DFT results

- bare Ta(110), surface Ta atom (bonded to 10 Ta, and to O and Ru of the adsorbate; 0.1 Å above the adsorbate-free surface's top heavy atom) beside reacted RuO4 (split into ORu (on Ta) and 3 × O (on Ta)), coverage 0.81 per nm²: r2SCAN+rVV10 (remark: other products may be lower) shortest Ta–Ta bond length 2.86 Å, longest Ta–Ta bond length 3.37 Å, substrate–adsorbate bond distance d(Ta–O) 2.13 Å, substrate–adsorbate bond distance d(Ta–Ru) 2.52 Å